Computed values

| Compound | Symmetry | System | Method | Computed energy gap [eV] |
|---|---|---|---|---|
| LuSb2O4Cl | P4/mmm | - | HSE | 1.80 |
| Zn2Ni3As | R-3m | - | HSE | 0.00 |
| Sc2TiSiC | P4/mmm | - | rVV10 | 0.00 |
| CaMgSe2 | P4/mmm | -1% (100) biaxial strain | WC | 1.29 |
| AgPdSn | Cm | at the lattice parameters of AgInSn | HSE | 0.00 |
| BeCdSi2As4 | I-4 | - | HSE | 1.80 |
| CuInO2 | R-3m | at the lattice parameters of CuTlO2 | HSE | 1.32 |
| K3NaC4N4 | Pm | - | HSE | 6.91 |
| K2TlVSe4 | I-42m | -1% [001] uniaxial strain | WC | 1.23 |
| Ag2VPO6 | C2/m | at 6 GPa | r²SCAN+D3(BJ)-ATM | 1.92 |
| HgF2 | Pnma | +1% uniaxial strain along [100] | GGA-PBEsol | 0.65 |
| NaAgYInI6 | R3 | -1% (0001) biaxial strain | GLLB-SC | 3.86 |
| C3Si2 | I41/amd | - | AM05 | 0.00 |
| LaYGaZn | F-43m | - | r²SCAN | 0.00 |
| CsZnP | P-6m2 | - | r²SCAN | 1.13 |
| CsSnH | Ama2 | - | GW (G₀W₀@r²SCAN) | 1.47 |
| Mo3Pd | Pm-3n | at the lattice parameters of Nb3Pd | HSE | 0.00 |
| HfTiNbPd | P4mm | - | HISS+SOC | 0.00 |
| ZrPt2S2Te4 | P3m1 | +2.25% biaxial strain parallel to (0001), zero out-of-plane strain | HISS | 0.00 |
| VP4 | C2/c | - | HSE | 0.00 |
| B4As3P | Cm | - | optB86b-vdW | 1.06 |
| Rb2ZnF4 | I4/mmm | at the lattice parameters of Rb2CdF4 | HSEsol | 6.19 |
| AgGeSb | P63mc | - | WC | 0.00 |
| Pt5Ag4 | I4/mmm | - | HISS | 0.00 |
| L12 TiCo3 | - | +2.4% biaxial strain parallel to (110), zero out-of-plane strain | WC | 0.00 |
| NbIrPb | F-43m | - | SCAN | 1.02 |
| LaBrI2 | Cmcm | -1.5% (010) biaxial strain | HSE06+D3 | 3.20 |
| Ti3Mo2Zn | Cmmm | - | r²SCAN | 0.00 |
| SnPb3O6 | R3 | - | GGA-PBEsol | 1.53 |
| CaCd2As2 | P-3m1 | - | HSE | 0.99 |
| Pb2STe | I-42d | - | HSE | 1.04 |
| Rb2CaThO4 | P2/m | +3.6% biaxial strain parallel to (010), zero out-of-plane strain | HSE | 4.20 |